Computed values

We ran r²SCAN on La5RhTe4 in R-3m, rhombohedral and found that its maximum local moment m_max is 0.26 μB, its magnetisation μ0M is 0.00 T, its Fermi-level spin polarization magnitude is 0.0 % and its E(lowest non-FM order) − E(FM) is 0.0 meV per magnetic atom.

We ran r²SCAN on BaYFe2O6 in Pc, monoclinic and found that its maximum local moment m_max is 3.71 μB, its magnetisation μ0M is 0.39 T and its E(lowest non-FM order) − E(FM) is -85 meV per magnetic atom.

When SrFe2P2 in I4/mmm, tetragonal is calculated with r²SCAN, the maximum local moment m_max is 2.43 μB, the magnetisation μ0M is 0.00 T, the Fermi-level spin polarization magnitude is 0.0 % and the E(lowest non-FM order) − E(FM) is -168.6 meV per magnetic atom.

When ordered Np2Se3.5S1.5 in Pm, monoclinic is calculated with r²SCAN (remark: the magnetic order is undecided), the maximum local moment m_max is 3.55 μB, the magnetisation μ0M is 0.52 T, the Fermi-level spin polarization magnitude is 83 % and the E(lowest non-FM order) − E(FM) is 4 meV per magnetic atom.

When perovskite RbMnF3 in Pm-3m, cubic is calculated with GGA-PBE, the maximum local moment m_max is 4.17 μB, the magnetisation μ0M is 0.00 T and the E(lowest non-FM order) − E(FM) is -64 meV per magnetic atom.

We ran r2SCAN+U on RbCuCoF7 in Pm and found that its maximum local moment m_max is 3.05 μB and its magnetisation μ0M is 0.00 T.

We ran r²SCAN on La4Fe2As3O4 in I4/mmm, tetragonal and found that its maximum local moment m_max is 2.90 μB, its magnetisation μ0M is 0.00 T, its Fermi-level spin polarization magnitude is 0.0 % and its E(lowest non-FM order) − E(FM) is -327 meV per magnetic atom.

When zinc-blende CoO in F-43m is calculated with r²SCAN, the maximum local moment m_max is 2.28 μB, the magnetisation μ0M is 0.00 T and the E(lowest non-FM order) − E(FM) is -140.3 meV per magnetic atom. In the lab, CoO (Fm-3m) shows an ordered moment of 3.8 μB (for Co, bulk).

When Tl2VF5 in P4/mmm, tetragonal is calculated with r2SCAN+U, the maximum local moment m_max is 1.52 μB, the magnetisation μ0M is 0.00 T and the E(lowest non-FM order) − E(FM) is -12 meV per magnetic atom.

We ran r2SCAN+U on NaMn4O8 in P1, triclinic (remark: the magnetic order is undecided) and found that its maximum local moment m_max is 3.24 μB, its magnetisation μ0M is 0.00 T and its E(lowest non-FM order) − E(FM) is -3 meV per magnetic atom.

We ran r2SCAN+U on BaCoSiO4 in P1, triclinic and found that its maximum local moment m_max is 2.48 μB, its magnetisation μ0M is 0.00 T and its E(lowest non-FM order) − E(FM) is -0.9 meV per magnetic atom.

When CsCrI3 in Pnnm, orthorhombic is calculated with r2SCAN+rVV10, the maximum local moment m_max is 3.66 μB, the magnetisation μ0M is 0.00 T and the E(lowest non-FM order) − E(FM) is -2 meV per magnetic atom. Experiment gives CsCrI3 (β, Pbcn) an ordered moment of 3.16 μB (for Cr, 1.2 K, neutron diffraction).

We ran r2SCAN+U on CoAsO4 in Imma, orthorhombic and found that its maximum local moment m_max is 2.98 μB, its magnetisation μ0M is 0.00 T and its E(lowest non-FM order) − E(FM) is -33.2 meV per magnetic atom.

We ran r2SCAN+U on MnPdCl6 in R-3, rhombohedral and found that its maximum local moment m_max is 4.40 μB, its magnetisation μ0M is 0.00 T and its E(lowest non-FM order) − E(FM) is -14 meV per magnetic atom.

When Pd(AsF6)2 in P-1 is calculated with r2SCAN+rVV10, the maximum local moment m_max is 1.47 μB, the magnetisation μ0M is 0.00 T and the E(lowest non-FM order) − E(FM) is -1 meV per magnetic atom.

We ran r²SCAN on Mg2NiRh5B2 in P4/mbm, tetragonal and found that its maximum local moment m_max is 1.01 μB, its magnetisation μ0M is 0.14 T, its Fermi-level spin polarization magnitude is 9 % and its E(lowest non-FM order) − E(FM) is 14 meV per magnetic atom.

When RbFeSBr2 in Cmcm is calculated with r2SCAN+rVV10, the maximum local moment m_max is 3.41 μB, the magnetisation μ0M is 0.00 T and the E(lowest non-FM order) − E(FM) is -349 meV per magnetic atom.

When Sr3VO4F in I4/mcm is calculated with GGA-PBE, the maximum local moment m_max is 1.27 μB, the magnetisation μ0M is 0.17 T, the Fermi-level spin polarization magnitude is 100 % and the E(lowest non-FM order) − E(FM) is 8 meV per magnetic atom.

We ran r2SCAN+U on FeCl3 in R-3c and found that its maximum local moment m_max is 4.01 μB, its magnetisation μ0M is 0.00 T and its E(lowest non-FM order) − E(FM) is -130.6 meV per magnetic atom. As measured, FeCl3 (rhombohedral) has an ordered moment of 4.3 μB (for Fe, neutron diffraction).

We ran r²SCAN on RbCr5Te8 in C2/m, monoclinic and found that its maximum local moment m_max is 3.22 μB, its magnetisation μ0M is 0.45 T, its Fermi-level spin polarization magnitude is 99 % and its E(lowest non-FM order) − E(FM) is 12 meV per magnetic atom.

When Gd2Ge2WSiO12 in P312, trigonal is calculated with r2SCAN+U (remark: the magnetic order is undecided), the maximum local moment m_max is 6.83 μB, the magnetisation μ0M is 0.77 T and the E(lowest non-FM order) − E(FM) is 0.0 meV per magnetic atom.

When LuPaRh2 in Fm-3m, cubic is calculated with r²SCAN, the maximum local moment m_max is 0.12 μB, the magnetisation μ0M is 0.03 T and the Fermi-level spin polarization magnitude is 12 %.

When Ac2FeCrO6 in R-3, rhombohedral is calculated with r2SCAN+U, the maximum local moment m_max is 3.96 μB, the magnetisation μ0M is 0.00 T and the E(lowest non-FM order) − E(FM) is -15 meV per magnetic atom.

When Ra2CoPdO4 in I4/mmm, tetragonal is calculated with r2SCAN+U, the maximum local moment m_max is 2.43 μB, the magnetisation μ0M is 0.00 T and the E(lowest non-FM order) − E(FM) is -33 meV per magnetic atom.

We ran r²SCAN on ZnReCl6 in Fm-3m and found that its maximum local moment m_max is 1.77 μB, its magnetisation μ0M is 0.00 T and its E(lowest non-FM order) − E(FM) is -23 meV per magnetic atom.

When Y2Co15Ni2 in R-3m is calculated with r²SCAN, the maximum local moment m_max is 1.91 μB, the magnetisation μ0M is 1.29 T, the Fermi-level spin polarization magnitude is 65 % and the E(lowest non-FM order) − E(FM) is 138 meV per magnetic atom.

When Fe4ZrN5 in I-4 is calculated with r²SCAN, the maximum local moment m_max is 3.17 μB, the magnetisation μ0M is 0.00 T, the Fermi-level spin polarization magnitude is 0.0 % and the E(lowest non-FM order) − E(FM) is -498 meV per magnetic atom.

When KY2FeO5 in Immm is calculated with r2SCAN+U, the maximum local moment m_max is 3.85 μB, the magnetisation μ0M is 0.00 T and the E(lowest non-FM order) − E(FM) is -120 meV per magnetic atom.

We ran r2SCAN+rVV10 on Ni2MnO6 in P-31m, trigonal (remark: the magnetic order is undecided) and found that its maximum local moment m_max is 2.49 μB, its magnetisation μ0M is 0.39 T and its E(lowest non-FM order) − E(FM) is 0.0 meV per magnetic atom.

When YCr2Si2 in I4/mmm, tetragonal is calculated with r2SCAN+rVV10, the maximum local moment m_max is 2.84 μB, the magnetisation μ0M is 0.00 T, the Fermi-level spin polarization magnitude is 0.0 % and the E(lowest non-FM order) − E(FM) is -339 meV per magnetic atom.

When KNiSbO4 in Cm, monoclinic is calculated with r²SCAN, the maximum local moment m_max is 1.63 μB, the magnetisation μ0M is 0.00 T and the E(lowest non-FM order) − E(FM) is -8 meV per magnetic atom.

When EuSO4 in P21/m, monoclinic is calculated with r2SCAN+rVV10, the maximum local moment m_max is 6.78 μB, the magnetisation μ0M is 1.08 T and the E(lowest non-FM order) − E(FM) is 1 meV per magnetic atom.